Calculated properties

LiRu2CuAs2 (P4mm), no spin by r2SCAN+rVV10 -> volume 15.2 Å³/atom
Si3ON3H (P21) by DD-r2SCANH -> excess of the least direct gap over the band gap by DD-r2SCANH 0.08 eV
Ni3Fe3Se5S3 (Pm) by r2SCAN -> theoretical band gap 0.00 eV
Li2CoFe3O8 (P2/c) by r2SCAN -> volume 9.8 Å³/atom